Simulation summary

Within HSE06 ΔSCF, a Si atom (bonded to 3 O at 1.62 to 1.64 Å and 1 Si at 2.45 Å; 1.3 Å from the defect's centre; 6.1 Å into the amorphous SiO2 from the interface) at an O vacancy (charge 0; 5.6 Å into the amorphous SiO2 from the interface) in a stack of Si(111)–SiO₂ interface (remark: atoms' shifts narrowly missed their lab check; one small model of the interface; the frozen core made Si's shifts 12% too large in test molecules; includes this model's interface dipole) is found to have a Si 2p BE shift (zero at the mean line inside defect-free Si) of 3.00 eV.